Simulation summary

According to r²SCAN+U, Ti7F27 in R-3 (remark: the magnetic order is undecided) has a net magnetization of 0.03 μB/atom.

According to DFT-r2SCAN, SrNi3Pd2Sb3 in Cmcm has a net magnetization of 0.00 μB/atom.

According to DFT-r2SCAN, CuFe3O5F in Pc has a net magnetization of 0.00 μB/atom.

According to DFT-PBE, spinel Lu2CdS4 has a net magnetization of 0.00 μB/atom.

According to r²SCAN+rVV10, Ni2BeBi in P4/nmm has a net magnetization of 0.00 μB/atom.

According to r²SCAN+rVV10, YCuTe2 in P3m1 has a net magnetization of 0.00 μB/atom.

At the r²SCAN+rVV10 level, KZnAs in P6_3/mmc shows a net magnetization of 0.00 μB/atom.

At the DFT-r2SCAN level, tetratantalum hafnium pentacarbide in P6_3/mmc shows a net magnetization of 0.00 μB/atom.